According to r²SCAN, a sheet of BiTeSe4 [P2/m] (4 layers) has a calculated band gap of 0.00 eV.

According to HSE, a (110) slab of ScNi [Pm3̄m, no. 221] (thickness t = 4.4 Å) has a calculated band gap of 0.00 eV.

According to HISS, Ga₂BP₃ [Cm, no. 8] has a calculated band gap of 1.85 eV.

According to HSE, a (110) slab of MoPt₄ [I4/mmm, no. 139] (thickness t = 7.7 Å) has a calculated band gap of 0.00 eV.